DFT results

1. CaCu<sub>2</sub>SiS<sub>4</sub> (I-42m, #121): PET-MAD-S 1.6 (machine-learned potential) formation energy -1.04 eV per atom
2. CaAuMnSi<sub>2</sub> (I-4m2, #119): HSE formation energy -0.47 eV per atom